Calculated properties

When BiPd$_{6}$Cr (P4/mmm) is calculated with r²SCAN, the ΔE$_{f}$ is -0.19 eV atom⁻¹.
We ran r²SCAN on Ti$_{2}$La$_{2}$O$_{5}$Se$_{2}$ (C2/m) and found that its electron effective mass m* is 1.30 m_0.
When AlAuY$_{2}$ (P4/mmm) is calculated with r²SCAN, the real relative permittivity (n² − k²) at 633 nm is -4.9 and the optical dielectric constant (imaginary part, 633 nm) is 22.
When IrAg$_{3}$I$_{2}$F$_{6}$ (C2/m) is calculated with r²SCAN, the atomic volume is 19.9 A^3/atom.
We ran r²SCAN on In$_{3}$AgPtPdY$_{3}$ (P$\bar{6}$) and found that its Bader volume averaged over Y sites is 15.8 Å^3, its Bader volume averaged over Pd sites is 26.7 Å^3, its Bader volume averaged over Pt sites is 29.1 Å^3, its Bader volume averaged over Ag sites is 22.6 Å^3 and its Bader volume averaged over In sites is 24.4 Å^3.
When MoSe3SBr (P-1) is calculated with r2SCAN+rVV10, the calculated E$_{gap}$ is 1.37 eV.
When Al$_{3}$In$_{4}$ZnBa$_{2}$ (P$\bar{4}$m2) is calculated with r²SCAN, the interband part of Im ε(ω) at a photon energy of 3 eV is 17 and the interband part of Im ε(ω) at a photon energy of 5 eV is 4.3.
When AlInPd$_{4}$La$_{2}$ (P$\bar{3}$m1) is calculated with r²SCAN, the 5s orbital population per In atom (occupied states) is 1.2, the normalized first moment of the occupied In 5s projected density of states about E$_{F}$ is -6.14 eV, the 5p orbital population per In atom (occupied states) is 2.0, the normalized first moment of the occupied In 5p projected density of states about E$_{F}$ is -2.73 eV, the 3p orbital population per Al atom (occupied states) is 2.0 and the normalized first moment of the occupied Al 3p projected density of states about E$_{F}$ is -2.66 eV.
We ran r²SCAN on perovskite sodium magnesium hydride and found that its mean atoms-in-molecules (AIM) charge on Na is 0.86 e, its mean atoms-in-molecules (AIM) charge on Mg is 1.66 e and its mean atoms-in-molecules (AIM) charge on H is -0.84 e.
When ThSc3Ru4 (R-3m) is calculated with r²SCAN, the interband part of Im ε(ω) at a photon energy of 3 eV is 16 and the interband part of Im ε(ω) at a photon energy of 5 eV is 14.
We ran r2SCAN+rVV10 on C$_{18}$H$_{28}$CoF$_{6}$O$_{6}$ (P$\bar{1}$) and found that its N$_{V}$ (300 K) is 7.5e+20 cm^-3, its energy offset ΔE to the next same-spin valence band is 0.37 eV and its E$_{VBM}$ − E$_{VBM}$(opposite spin) is 0.38 eV.
We ran r2SCAN+rVV10 on EuCs$_{2}$I$_{2}$Cl$_{2}$ (I4/mmm) and found that its electron DOS effective mass is 0.90 m_0, its N$_{C}$ (300 K) is 2.1e+19 cm^-3, its energy offset of the next same-spin conduction band is 0.20 eV, its E$_{CBM}$(opposite spin) − E$_{CBM}$ is 0.34 eV, its m$_{h}$* is 14 m_0 and its hole DOS mass m$_{dh}$ is 10 m_0.
We ran r²SCAN on SnPt$_{6}$Ti (P4/mmm) and found that its nearest-neighbour spacing d(Pt–Pt) is 2.75 Å, its closest Ti–Pt contact distance is 2.75 Å and its closest Pt–Sn contact distance is 2.81 Å.
When NaTl3Ga2I6 (C2/m) is calculated with r2SCAN+rVV10, the atomic volume is 37.8 A^3/atom.
We ran r²SCAN on SrPbCN$_{2}$Cl$_{2}$ (Cm) and found that its energy separation ΔE to the next valence band is 0.65 eV.
We ran r²SCAN on Y$_{2}$W$_{2}$O$_{13}$Te$_{2}$ (P$\bar{1}$) and found that its electron DOS effective mass is 8.8 m_0, its N$_{C}$ (300 K) is 6.5e+20 cm^-3, its E$_{CB2}$ − E$_{CB1}$ is 0.06 eV, its m$_{h}$* is 4.1 m_0, its hole DOS mass m$_{dh}$ is 4.7 m_0 and its N$_{V}$ (300 K) is 2.6e+20 cm^-3.